Computed values

gaseous Ru(iPrCp), name: (isopropylcyclopentadienyl)ruthenium by ωB97M-V//ωB97X-D3(BJ) (remark: a ground state's spin is unsure) -> Ru 5s character of the excess-electron orbital in the relaxed anion 79 %, proportion of the additional electron's orbital in the relaxed negative ion not described by the free atoms' occupied shells 16 %, RMS orbital radius of the additional electron in the relaxed negative ion 2.7 Å
gaseous RuF(OH), name: fluoro(hydroxo)ruthenium by ωB97M-V//ωB97X-D3(BJ) -> Ru 5s character of the excess-electron orbital in the relaxed anion 53 %, Ru 4d character of the excess-electron orbital in the relaxed anion 41 %, RMS orbital radius of the additional electron in the relaxed negative ion 1.8 Å
gaseous Ru(OMe)2, name: dimethoxoruthenium by ωB97M-V//ωB97X-D3(BJ) -> Ru 5s character of the excess-electron orbital in the relaxed anion 49 %, Ru 4d character of the excess-electron orbital in the relaxed anion 47 %, RMS orbital radius of the additional electron in the relaxed negative ion 1.8 Å
gaseous Ru(C4H6), name: (butadiene)ruthenium by ωB97M-V//ωB97X-D3(BJ) -> Ru 5s character of the excess-electron orbital in the relaxed anion 67 %, Ru 4d character of the excess-electron orbital in the relaxed anion 6 %, proportion of the additional electron's orbital in the relaxed negative ion not described by the free atoms' occupied shells 20 %, RMS orbital radius of the additional electron in the relaxed negative ion 2.9 Å
gaseous Ru(NMe2), name: (dimethylamido)ruthenium by ωB97M-V//ωB97X-D3(BJ) (remark: spin-contaminated) -> Ru 5s character of the excess-electron orbital in the relaxed anion 83 %, Ru 4d character of the excess-electron orbital in the relaxed anion 7 %, proportion of the additional electron's orbital in the relaxed negative ion not described by the free atoms' occupied shells 9 %, RMS orbital radius of the additional electron in the relaxed negative ion 2.6 Å
gaseous Ru(NH2), name: amidoruthenium by ωB97M-V//ωB97X-D3(BJ) (remark: a ground state's spin is unsure; spin-contaminated) -> Ru 5s character of the excess-electron orbital in the relaxed anion 82 %, Ru 4d character of the excess-electron orbital in the relaxed anion 8 %, proportion of the additional electron's orbital in the relaxed negative ion not described by the free atoms' occupied shells 8 %, RMS orbital radius of the additional electron in the relaxed negative ion 2.6 Å